DFT results

[MS0] Sc5Sb3PSe in Cm, monoclinic (remark: doubtful: it includes the strain energy of another functional's geometry): ΔE_mix vs. I4/m Sc5Sb4Se and I4/m Sc5P4Se = 31.69 meV atom⁻¹